LDA predicts that Rb2BiSbAl2O7 (space group P3m1) (remark: doubtful: it includes the strain energy of another functional's geometry) has an E_form of -2.3 eV per atom.
Experiment gives ZrN (Fm-3m) a formation enthalpy of -87 kcal/mol (298 K). LDA gives rock-salt ZrN (space group Fm-3m) an E_form of -2.2 eV per atom.
r2SCAN+rVV10 gives ordered Mo0.5W0.5Te2 (space group C2/m) an E_form of -0.2 eV per atom.
PET-OMAD-S+D3(BJ) (machine-learned potential) predicts that ZrSnS2Se2 (space group Pm) has an E_form of -0.9 eV per atom.
PET-OMAD-S (machine-learned potential) predicts that AuIn2Sn2 (space group Fmm2) (remark: doubtful) has an E_form of -0.1 eV per atom.
Experiment gives CuCl (F-43m) a formation enthalpy of -33 kcal/mol, or -0.716 eV/atom (298 K). r2SCAN+D3(BJ) gives zinc-blende CuCl (space group F-43m) (remark: doubtful: it includes the strain energy of another functional's geometry) an E_form of -0.5 eV per atom.
PBE gives PbSiGe2 (space group I-42d) an E_form of 0.2 eV per atom.
MACE-MPA-0 (machine-learned potential) gives ScAlInN3 (space group Cc) an E_form of -1.0 eV per atom.
LDA gives Ta2NbSi6 (space group C222) (remark: doubtful: it includes the strain energy of another functional's geometry) an E_form of -0.6 eV per atom.
r2SCAN predicts that ordered W0.5Mo0.5O3 (space group Imma) (remark: doubtful: it includes the strain energy of another functional's geometry) has an E_form of -2.2 eV per atom.
PBEsol+D3 predicts that cubic ZnIn2S4 has an E_form of -0.8 eV per atom.
r2SCAN predicts that NbPSe (space group Immm) has an E_form of -0.8 eV per atom.